Compound  Space group  System  Theory  Remark  Substitutional energy [eV]
Se1 Te1 Zn2  P3m1, no. 156  chlorine replacing tellurium (Cl_Te) (site 3 of 4), 1 of 12 replaced  DFT (r2SCAN)  doubtful  0.7
Mn4Ir7Ge6  Im-3m  Re substituting for Mn, 1 in 8  MACE-MPA-0 (machine-learned potential)  not the ground state  1.3
Cd1 Pb1 Se4 Sn2  P-1, no. 2  antimony replacing lead (Sb_Pb), 1 of 4 replaced  r²SCAN+SOC  doubtful: it includes the strain energy of another functional's geometry  1.4
Ga4 O7 Sr1  C2/c, no. 15  mercury replacing gallium (Hg_Ga) (site 1 of 2), 1 of 8 replaced  DFT (LDA)  doubtful: it includes the strain energy of another functional's geometry  5.3
Ti4 Zn1  I4/mmm, no. 139  niobium replacing titanium (Nb_Ti) (next to 12 Ti), 1 of 20 replaced  DFT (PBEsol)  -  0.2
O8 Ti2 V1 W1  Cmmm, no. 65  nitrogen replacing oxygen (N_O) (next to 2 Ti and 1 V), 1 of 16 replaced  vdW-DF-cx  not the ground state; doubtful: it includes the strain energy of another functional's geometry  3.0
Co2 Cu3 Ti3  P-62m, no. 189  silver replacing copper (Ag_Cu), 1 of 9 replaced  DFT (PBEsol)  -  0.2
Hg6 Mg1 Te7  Cm, no. 8  arsenic replacing tellurium (As_Te) (site 7 of 7), 1 of 21 replaced  vdW-DF3-opt1  -  0.8
In3AsSb2  P1  Mg substituting for In (next to 3 As, 2 In and 1 Sb), 1 in 18  hybrid DFT (HSE06)  doubtful: it includes the strain energy of another functional's geometry  -0.8
C1 N4 Nb3 V2  P3m1, no. 156  bismuth replacing niobium (Bi_Nb) (site 1 of 3), 1 of 12 replaced  r²SCAN+SOC  -  7.8
rhombohedral Bi2Se3  R-3m  Y substituting for Bi, 1 in 14  hybrid DFT (HSE06)  doubtful: it includes the strain energy of another functional's geometry  -4.4
Al9 Pd13  P-3m1, no. 164  indium replacing aluminum (In_Al) (site 1 of 3), 1 of 18 replaced  hybrid DFT (HSE06)  -  0.8
Fe3 Sb2 Ti2  R3m, no. 160  selenium replacing antimony (Se_Sb) (13-fold site), 1 of 8 replaced  r²SCAN+rVV10  -  1.0
Cu1 O1 Se1 Y1  P4/nmm, no. 129  zinc replacing copper (Zn_Cu), 1 of 8 replaced  SevenNet-l3i5 (machine-learned potential)  -  -0.1
Sc2V2GeSi  P4mm  As substituting for Ge, 1 in 4  hybrid DFT (HSE06)  -  -1.1
MgScSe2  R3m  P substituting for Se (site 1 of 2), 1 in 14  DFT (LDA)  doubtful: it includes the strain energy of another functional's geometry  0.7
L12 ZrAl3  Pm-3m  Lu substituting for Zr, 1 in 8  DFT (r2SCAN)  -  0.2
CaPtAl4  P21/m  In substituting for Al (4-fold site), 1 in 16  DFT (r2SCAN)  -  0.7
Ga3 Pt3 Y1  R-3, no. 148  strontium replacing yttrium (Sr_Y), 1 of 4 replaced  DFT (r2SCAN)  -  1.4
lanthanum diphosphide (LaP2)  Cc, no. 9  strontium replacing lanthanum (Sr_La) (site 3 of 4), 1 of 8 replaced  DFT (PBEsol)  -  1.7
Br1 K5 O2 Pd1  P4/mmm, no. 123  cesium replacing potassium (Cs_K) (10-fold site), 1 of 20 replaced  hybrid DFT (HSE06)  doubtful: it includes the strain energy of another functional's geometry  0.2
B2 C1 Lu1  Pbam, no. 55  nitrogen replacing carbon (N_C), 1 of 8 replaced  r²SCAN+SOC  doubtful: it includes the strain energy of another functional's geometry  -0.5
L12 TaCo3  -  gallium replacing tantalum (Ga_Ta), 1 of 8 replaced  DFT (PBEsol)  -  1.0
KTlTe2  I4/mcm  Pb substituting for Tl, 1 in 8  MACE-MPA-0 (machine-learned potential)  -  0.1
α-triphosphorus pentanitride  C2/c, no. 15  selenium replacing nitrogen (Se_N) (site 3 of 3), 1 of 30 replaced  PET-OMat-S (machine-learned potential)  -  3.3
Sc4InSnC2  P-6m2  Ta substituting for Sc (site 1 of 2), 1 in 16  mBEEF  doubtful: it includes the strain energy of another functional's geometry  0.3
Hf2 S5 Se3 Ti2  P3m1, no. 156  niobium replacing hafnium (Nb_Hf) (site 1 of 2), 1 of 8 replaced  r²SCAN+D3(BJ)-ATM  -  2.0
Mg1 Pd1 Ti1  P4/nmm, no. 129  niobium replacing titanium (Nb_Ti), 1 of 8 replaced  hybrid DFT (HSE06)  -  0.3
copper(II) orthovanadate (Cu3V2O8)  P2_1/c, no. 14  tungsten replacing vanadium (W_V), 1 of 4 replaced  r²SCAN+rVV10  not the ground state; doubtful: it includes the strain energy of another functional's geometry  0.9
copper(II) selenide (CuSe)  Cmcm, no. 63  iodine replacing selenium (I_Se) (4-fold site), 1 of 18 replaced  DFT (r2SCAN)  -  0.5
HfV2O7  Pa-3  In substituting for Hf, 1 in 4  DFT (PBEsol)  -  8.1
Cd1 Pb3 S1 Se3  P1, no. 1  gallium replacing cadmium (Ga_Cd), 1 of 4 replaced  DFT (r2SCAN)  doubtful: the cells may differ in a second way, such as a distortion that only some of them made, so their differences needn't come from the stated change  1.0